Simulation summary

Be4IrAl (F-43m) was studied in mBJ, where its hole mass (harmonic mean over directions) equals 0.278 m_e and its median energy of the optical transitions equals 3.732 eV.